At the r2SCAN level, WAlN2 (P3m1) shows a length of lattice vector a of 3.017 Å, a cell length c of 11.28 Å, a mass per unit volume of 8.918 g/cm^3, a mean nearest-neighbour distance of 1.897 Å and a minimum interatomic distance of 1.840 Å.